Computed values

crystal; symmetry; system; theory; shortest Mg–F bond length, q = +2 [Å]
cubic CaF2; #225; Mg at an interstitial site (Mg_i); r²SCAN; 2.13